DFT results

ordered Mg₀.₂Zn₀.₈Ag in P4/mmm was studied in Boltzmann equation in the hybrid HSE06, where its HSE06 average phonon linewidth-to-frequency ratio at 300 K equals 8.8 %.
Mg₃NiO₄ (magnesium nickel oxide) in Pm-3m was studied in Boltzmann equation in the hybrid HSE06, where its HSE06 average phonon linewidth-to-frequency ratio at 300 K equals 0.9 %.
Within Boltzmann equation in the hybrid HSE06, K₂ZrV₂O₈ (potassium zirconium vanadium oxide) in P-3 is found to have a HSE06 average phonon linewidth-to-frequency ratio at 300 K of 21.7 %.
Within Boltzmann equation in the hybrid HSE06, MgNiMn₃O₈ (magnesium nickel manganese oxide) in Pmn2₁ (temperature: 300) is found to have a HSE06 average phonon linewidth-to-frequency ratio at 300 K of 0.9 % and a relative weight of the Wigner coherence term in κ_lat at 300 K (BTE with the HSE06 hybrid functional) of 2.34 %.
LaP3O9 in C2221 was studied in Boltzmann equation in the hybrid HSE06, where its HSE06 average phonon linewidth-to-frequency ratio at 300 K equals 13.8 %.
Within Boltzmann equation in the hybrid HSE06, CrVMoO₇ (chromium vanadium molybdenum oxide) in P-1 is found to have a HSE06 average phonon linewidth-to-frequency ratio at 300 K of 2.1 %.
tetragonal CuCr₂O₄ in I4₁/amd was studied in Boltzmann equation in the hybrid HSE06, where its HSE06 average phonon linewidth-to-frequency ratio at 300 K equals 2.2 %.
NaCu3F7 in C2/c was studied in Boltzmann equation in the hybrid HSE06, where its HSE06 average phonon linewidth-to-frequency ratio at 300 K equals 10.0 %.
Ge5Te6 in C2/c (temperature: 300) was studied in Boltzmann equation in the hybrid HSE06, where its HSE06 average phonon linewidth-to-frequency ratio at 300 K equals 9.4 %.
Bi₆O₈S in R-3 was studied in Boltzmann equation in the hybrid HSE06, where its HSE06 average phonon linewidth-to-frequency ratio at 300 K equals 9.2 %.
Sr₂FeAlO₆ (strontium iron aluminum oxide) in Fm-3m (temperature: 300) was studied in Boltzmann equation in the hybrid HSE06, where its HSE06 average phonon linewidth-to-frequency ratio at 300 K equals 2.5 % and its relative weight of the Wigner coherence term in κ_lat at 300 K (BTE with the HSE06 hybrid functional) equals 7.77 %.
Within Boltzmann equation in the hybrid HSE06, TlAlSiO₄ in P2₁/c is found to have a HSE06 average phonon linewidth-to-frequency ratio at 300 K of 23.3 %.